compound; symmetry; method; mean atomic volume [Å³/atom]
CuAuCrO5; #12; r²SCAN+U; 19.2